Calculated properties

Q: What does r²SCAN+D3(BJ) give for C8H4As2 (P2_1/c)?
A: The hole mass (harmonic mean over directions) is 1.312 m_e.

Q: What does HSE06 give for hexagonal O3W (P6/mmm) (remark: doubtful)?
A: The hole mass (harmonic mean over directions) is 1.739 m_e.

Q: What does PBEsol give for scheelite-type AsLaO4?
A: The hole mass (harmonic mean over directions) is 2.197 m_e.

Q: What does rev-vdW-DF2 give for Pb2S3Sn (Amm2) (-1.5% uniaxial strain along [001]) (remark: doubtful)?
A: The hole mass (harmonic mean over directions) is 0.317 m_e.

Q: What does PBEsol+D3 give for high tridymite (O2Si) (+0.75% shear strain between [11-20] and [0001]) (remark: doubtful)?
A: The hole mass (harmonic mean over directions) is 1.416 m_e.

Task: estimate the PBEsol result for CdKMg3P3 (Pmm2) (remark: doubtful).
Answer: hole mass (harmonic mean over directions) 0.578 m_e

Q: What does MS2 give for Al2As3Ga2Sb (R3m)?
A: The hole mass (harmonic mean over directions) is 0.219 m_e.

Q: What does LDA give for CaO3Zn2 (P3m1) (at 12 GPa) (remark: doubtful)?
A: The hole mass (harmonic mean over directions) is 1.145 m_e.

Task: estimate the r²SCAN result for CdGeSe4Sr (Ama2).
Answer: hole mass (harmonic mean over directions) 0.706 m_e

Task: estimate the r²SCAN+rVV10 result for Ge3Se2SnTe2 (R3m) (-2.25% uniaxial strain along [1-100]) (remark: doubtful: the gap is so narrow that the bands may be inverted).
Answer: hole mass (harmonic mean over directions) 0.175 m_e

Task: estimate the PBEsol+D3 result for C28H12F4N4O2S2 (P-1) (at 4 GPa) (remark: doubtful).
Answer: hole mass (harmonic mean over directions) 1.006 m_e

Task: estimate the vdW-DF-cx result for alpha-PbO2-type H2Mg (+1.6% uniaxial strain along [010], other dimensions held).
Answer: hole mass (harmonic mean over directions) 1.201 m_e